Computed values

crystal; space group; system; functional; remark; result; lab value
Si3GeSn2; P3m1; -2% (0001) biaxial strain; DFT-r2SCAN; -; "cell parameter a 4.019 Å; cell length c 20.79 Å; theoretical density 4.504 g/cc; mean distance to the closest neighbouring atom 2.451 Å; shortest Sn nearest-neighbour distance 2.520 Å; largest Sn–ligand distance in the first coordination shell 2.819 Å"; -
MgCa; Pm-3m; -; TPSS; -; mean atomic volume 31.1 Å^3/atom; -
Zr5Ni2Ag; P-4m2; -; DFT-PBEsol; -; mean atomic volume 18.1 Å^3/atom; -
Ag3ScGa2Se6; I-4; -; DFT-HSE06; -; "theoretical density 5.213 g/cc; mean distance to the closest neighbouring atom 2.497 Å; cell parameter a 6.030 Å; cell length c 34.41 Å; ⟨d_NN⟩ (Sc site, 4-fold coordination) 2.575 Å"; -
Sb8SeS5Te6; Pm; -; rev-vdW-DF2; -; ΔH_f -0.25 eV atom⁻¹; -
B20 RuSi; -; ε_biax = +1.5% in the (111) plane, all other strains zero; DFT-r2SCAN; -; "strain energy 9.443 meV per atom; average in-plane normal stress (+ tensile, − compressive) 7.465 GPa"; -
RbCN; R3m; -; DFT-PBEsol; -; ΔH_f -0.19 eV atom⁻¹; RbCN (Fm-3m): formation enthalpy = -117 kJ/mol (298.15 K)
TaPt3Se8; C2/m; 6 GPa; DFT (LDA); -; electronic DOS in a window of about ±0.4 eV centered on the Fermi energy 0.357 states/eV per atom; -
WRu; Pm-3m; on the lattice of TiRu; DFT (LDA); -; "electronic DOS in a window of about ±0.2 eV centered on the Fermi energy 1.903 states/eV per atom; mean Fermi speed 3.541 10⁵ m/s; second-order elastic constant C11 39.20 GPa; second-order elastic constant C12 593.1 GPa; second-order elastic constant C44 121.7 GPa; maximum spin magnetic moment on a single atom 0.000 μ_B"; -
Co2PdNi4; I4mm; -; rMS-RPBEl; doubtful: it includes the strain energy of another functional's geometry; ΔH_f 0.02 eV atom⁻¹; -
C24H12Cl4N4O2S8; P-1; 0.5 GPa; rVV10; -; lowest q = 0 optical phonon frequency ν_opt (minus sign if imaginary) 37.90 cm-1; -
MnAu2Ag6; P-1; uniaxial strain ∥ [100]: -1%; DFT-HSE06; -; computed bandgap energy 0.00 eV; -
RbAuS2O8; P-1; -; DFT (LDA); doubtful: it includes the strain energy of another functional's geometry; ΔH_f -1.56 eV atom⁻¹; -
Ti2TaNbRu2Al10; I4/mmm; -; MACE-MPA-0 (machine-learned potential); -; mean atomic volume 15.5 Å^3/atom; -
SrNiRuGe2; I-4m2; -; PET-OMat-S (machine-learned potential); without LO-TO splitting; highest optical phonon frequency at Γ 274 cm-1; -
AlB4N5; I-4m2; -1% (100) biaxial strain; DFT-HSE06; -; mean atomic volume 6.5 Å^3/atom; -
CsPbSb; P63mc; -; PBEsol+D3(BJ); -; mean atomic volume 39.4 Å^3/atom; -
SrZn3Ga; I4mm; +1.5% (110) biaxial strain; DFT-PBEsol; -; mean atomic volume 19.9 Å^3/atom; -
MgTiAg4; Cmmm; uniaxial strain ∥ [100]: -0.75%; HSE12; -; computed bandgap energy 0.00 eV; -
InAl2N2Sb; Cm; -; DFT-r2SCAN; -; "theoretical density 4.833 g/cc; mean distance to the closest neighbouring atom 2.042 Å; cell parameter a 11.05 Å; b-axis lattice constant 3.278 Å; cell length c 6.358 Å; cell angle beta (conventional cell) 108.0 degrees"; -
In3B3PSb5; Pmm2; -; DFT-HSE06; -; electronic DOS in a window of about ±0.4 eV centered on the Fermi energy 0.244 states/eV per atom; -
CaGe2P2; R-3m; -0.8% (0001) biaxial strain; DFT (LDA); -; electronic DOS in a window of about ±0.2 eV centered on the Fermi energy 0.097 states/eV per atom; -
AgAu5Sn4Sb4; P-1; 1 GPa; DFT-r2SCAN; -; "largest Sb–ligand distance in the first coordination shell 3.128 Å; ΔV/V -1.425 %"; -
Y5CoLi4; P4/mmm; -; DFT-r2SCAN; -; magnetization M 0.15 μB/atom; -